DFT results

tetragonal Mg-Pt-Zn compound Mg2PtZn [P4/mmm] by PET-MAD-S 1.6 (machine-learned potential) => bulk modulus 90 GPa
Pd2CuZn [P4mm] by DFT-PBEsol => bulk modulus 171 GPa
tetragonal Pd-Cu-Zn compound PdCuZn2 [P4/mmm] by DFT-PBEsol => bulk modulus 150 GPa
orthorhombic TaLi3Se2Te2 [Cmm2] by HISS => bulk modulus 9 GPa
tetragonal ZrRb2Cl4Br2 [I4/m] by DFT-PBEsol => bulk modulus 10 GPa
rhombohedral RbCO3 [R-3c] by SevenNet-l3i5 (machine-learned potential) => bulk modulus 18 GPa
Cs2MgZnAg2Se4 [C222] by N12 => bulk modulus 18 GPa
InAl2GaTeSe3 [Cm] by rVV10 => bulk modulus 27 GPa
monoclinic SnPbZnMgTe4 [P2/m] by SevenNet-l3i5 (machine-learned potential) => bulk modulus 42 GPa
tetragonal AgK5O2Te [P4/mmm] by MACE-MPA-0 (machine-learned potential) => bulk modulus 23 GPa
Cu4SiP [R-3m] by DFT-PBEsol => bulk modulus 137 GPa
tetragonal Ag-La-Y compound AgLa3Y2 [P4/mmm] by DFT-PBEsol => bulk modulus 39 GPa